Computed values

Calculations on n-type carriers in Ba₂Br₂O (Ibam) with HSE06 + SOC yield a Seebeck coefficient at 900 K (doping 1e+18 per cm³) of -581 μV/K, a Seebeck coefficient at 900 K (doping 1e+19 per cm³) of -384 μV/K, a Seebeck coefficient at 900 K (doping 1e+20 per cm³) of -200 μV/K and a Seebeck coefficient at 900 K (doping 1e+21 per cm³) of -65 μV/K.

Calculations on holes in Al10Si2O19 (Pm) with HSE06 + SOC (remark: The holes are so heavy that they may hop rather than move in bands, which the calculation assumes) yield a Seebeck coefficient at 900 K (doping 1e+18 per cm³) of 806 μV/K, a Seebeck coefficient at 900 K (doping 1e+19 per cm³) of 607 μV/K, a Seebeck coefficient at 900 K (doping 1e+20 per cm³) of 408 μV/K and a Seebeck coefficient at 900 K (doping 1e+21 per cm³) of 201 μV/K.

Calculations on electrons in HfZrO4 (Cmmm) with HSE06 + SOC yield a Seebeck coefficient at 900 K (doping 1e+18 per cm³) of -762 μV/K, a Seebeck coefficient at 900 K (doping 1e+19 per cm³) of -564 μV/K, a Seebeck coefficient at 900 K (doping 1e+20 per cm³) of -367 μV/K and a Seebeck coefficient at 900 K (doping 1e+21 per cm³) of -187 μV/K.

With r²SCAN + SOC, we obtain for holes in KB3H8 (P21/m) a Seebeck coefficient at 900 K (doping 1e+18 per cm³) of 817 μV/K, a Seebeck coefficient at 900 K (doping 1e+19 per cm³) of 618 μV/K, a Seebeck coefficient at 900 K (doping 1e+20 per cm³) of 421 μV/K and a Seebeck coefficient at 900 K (doping 1e+21 per cm³) of 228 μV/K.

Calculations on hole-type charge carriers in Al₄As₄CdSe (R3m) with HSE06 + SOC yield a Seebeck coefficient at 900 K (doping 1e+18 per cm³) of 658 μV/K, a Seebeck coefficient at 900 K (doping 1e+19 per cm³) of 461 μV/K, a Seebeck coefficient at 900 K (doping 1e+20 per cm³) of 274 μV/K and a Seebeck coefficient at 900 K (doping 1e+21 per cm³) of 129 μV/K.

Calculations on hole-type charge carriers in alpha-AlBaCaF₇ with r²SCAN + SOC (remark: The holes are so heavy that they may hop rather than move in bands, which the calculation assumes) yield a Seebeck coefficient at 900 K (doping 1e+18 per cm³) of 840 μV/K, a Seebeck coefficient at 900 K (doping 1e+19 per cm³) of 643 μV/K, a Seebeck coefficient at 900 K (doping 1e+20 per cm³) of 445 μV/K and a Seebeck coefficient at 900 K (doping 1e+21 per cm³) of 254 μV/K.

Calculations on hole-type charge carriers in BeCu₂GeTe₄ (I4̄) with HSE06 + SOC yield a Seebeck coefficient at 900 K (doping 1e+18 per cm³) of 71 μV/K, a Seebeck coefficient at 900 K (doping 1e+19 per cm³) of 340 μV/K, a Seebeck coefficient at 900 K (doping 1e+20 per cm³) of 207 μV/K and a Seebeck coefficient at 900 K (doping 1e+21 per cm³) of 83 μV/K.

Calculations on hole-type charge carriers in As₄CdSi₂Zn (I4̄) with r²SCAN + SOC yield a Seebeck coefficient at 900 K (doping 1e+18 per cm³) of 671 μV/K, a Seebeck coefficient at 900 K (doping 1e+19 per cm³) of 475 μV/K, a Seebeck coefficient at 900 K (doping 1e+20 per cm³) of 287 μV/K and a Seebeck coefficient at 900 K (doping 1e+21 per cm³) of 135 μV/K.

With HSE06 + SOC, we obtain for n-type carriers in yttrium scandate (P6₃/mmc) a Seebeck coefficient at 900 K (doping 1e+18 per cm³) of -726 μV/K, a Seebeck coefficient at 900 K (doping 1e+19 per cm³) of -528 μV/K, a Seebeck coefficient at 900 K (doping 1e+20 per cm³) of -330 μV/K and a Seebeck coefficient at 900 K (doping 1e+21 per cm³) of -135 μV/K.

With r²SCAN + SOC, we obtain for holes in Ba5Bi2OTe (P4/mmm) (remark: The undoped crystal's own electrons and holes change the coefficient by 10 μV/K or more up to 10¹⁸ per cm³ at 600 K and up to 10¹⁹ at 900 K, and the second set's often at heavier doping and lower temperature too. Those values hang on the gap, and on giving electrons and holes the same relaxation time. r2SCAN usually makes a gap too narrow. HSE06 gives these bands a gap of 0.39 eV) a Seebeck coefficient at 900 K (doping 1e+18 per cm³) of 69 μV/K, a Seebeck coefficient at 900 K (doping 1e+19 per cm³) of 174 μV/K and a Seebeck coefficient at 900 K (doping 1e+20 per cm³) of 104 μV/K.

Calculations on holes in delafossite CuScO2 (R-3m) with r²SCAN + SOC yield a Seebeck coefficient at 900 K (doping 1e+18 per cm³) of 878 μV/K, a Seebeck coefficient at 900 K (doping 1e+19 per cm³) of 679 μV/K, a Seebeck coefficient at 900 K (doping 1e+20 per cm³) of 481 μV/K and a Seebeck coefficient at 900 K (doping 1e+21 per cm³) of 281 μV/K.

Calculations on n-type carriers in copper(I) phosphate (P3̄m1) with r²SCAN + SOC (remark: The undoped crystal's own electrons and holes change the coefficient by 10 μV/K or more up to 10¹⁸ per cm³ at 600 K and up to 10¹⁹ at 900 K, and the second set's often at heavier doping and lower temperature too. Those values hang on the gap, and on giving electrons and holes the same relaxation time. r2SCAN usually makes a gap too narrow. HSE06 gives these bands a gap of 1.96 eV) yield a Seebeck coefficient at 900 K (doping 1e+18 per cm³) of -354 μV/K, a Seebeck coefficient at 900 K (doping 1e+19 per cm³) of -381 μV/K, a Seebeck coefficient at 900 K (doping 1e+20 per cm³) of -272 μV/K and a Seebeck coefficient at 900 K (doping 1e+21 per cm³) of -91 μV/K.